According to r²SCAN-L, delta-tungsten mononitride (under uniaxial strain of +3% in the [0001] direction) has a density of states within about 0.2 eV of the Fermi level of 0.560 states/eV per atom, a mean Fermi velocity of 6.722 10⁵ m/s, an energy relative to the unstrained cell of 13.04 meV/atom and a uniaxial stress, positive in tension of 14.96 GPa.
According to MACE-MPA-0 (machine-learned potential), ordered Ge0.125Si0.875 (Cm) (+1.6% (010) biaxial strain, out-of-plane dimension fixed) has an energy relative to the unstrained cell of 6.514 meV/atom and a mean in-plane stress, positive in tension of 3.034 GPa.